Simulation summary

formula  symmetry  case  functional  remark  ratio of step energies (this one's per length to that of the close-packed steps (A and B in turn))
cobalt metal  P63/mmc, hexagonal  open [1-100] step on the (0001) surface, no reconstruction, monolayer-high  r²SCAN+rVV10 on rescaled PBEsol geometries  this method missed its lab check; not resolved from 1  1.01